Simulation summary

Hf6InSn in No. 123 by r2SCAN meta-GGA -> ΔHf -0.22 eV atom⁻¹
MgOs3B4 in No. 63 by r2SCAN meta-GGA -> ΔHf -0.26 eV atom⁻¹
ordered Ag7In0.5Al0.5 in No. 38 by r2SCAN meta-GGA -> ΔHf -0.01 eV atom⁻¹
LiGeTaO5 in No. 15 by r2SCAN meta-GGA -> ΔHf -2.52 eV atom⁻¹
Cs4TlF5 in No. 79 by r2SCAN meta-GGA -> ΔHf -2.65 eV atom⁻¹
Ba6Pd2AgAu in R3 by r2SCAN meta-GGA -> ΔHf -0.43 eV atom⁻¹
CoNi2Ir in No. 8 by r2SCAN meta-GGA -> ΔHf 0.03 eV atom⁻¹
Cs3CuMn2Cl9 in C2/m by r²SCAN+U+rVV10 -> ΔHf -1.78 eV atom⁻¹
LiY4Ru3 in No. 123 by r2SCAN meta-GGA -> ΔHf -0.29 eV atom⁻¹
rubidium iron molybdate (RbFeMo2O8) in No. 147 by r²SCAN+U -> ΔHf -1.99 eV atom⁻¹
CsPdP2O7 in No. 5 by r2SCAN meta-GGA -> ΔHf -1.94 eV atom⁻¹
CsNpBr6 in No. 163 by r²SCAN+U -> ΔHf -1.49 eV atom⁻¹
Y3RhPt in No. 14 by r2SCAN meta-GGA -> ΔHf -0.93 eV atom⁻¹
Fe2Pt3Cu2 in No. 65 by r2SCAN meta-GGA -> ΔHf -0.20 eV atom⁻¹
Ca3Au4Ga4 in No. 71 by r2SCAN meta-GGA -> ΔHf -0.65 eV atom⁻¹
Ta5Mo3 in P2/m by r2SCAN meta-GGA -> ΔHf -0.17 eV atom⁻¹
Tl2PdF6 in P-3m1 by r2SCAN meta-GGA -> ΔHf -1.81 eV atom⁻¹
ScPd2Si in No. 62 by r2SCAN meta-GGA -> ΔHf -0.95 eV atom⁻¹
C12H8ClNO5S in No. 2 by r²SCAN+rVV10 -> ΔHf -0.20 eV atom⁻¹
RhIr2Pd in No. 166 by r2SCAN meta-GGA -> ΔHf 0.05 eV atom⁻¹
CaScMg4 in No. 12 by r2SCAN meta-GGA -> ΔHf -0.02 eV atom⁻¹
Na4La3BiS8 in No. 166 by r²SCAN+rVV10 -> ΔHf -1.82 eV atom⁻¹
Sc2Ni4Pd2B in No. 123 by r2SCAN meta-GGA -> ΔHf -0.59 eV atom⁻¹
MgMoPt2 in No. 123 by r2SCAN meta-GGA -> ΔHf -0.56 eV atom⁻¹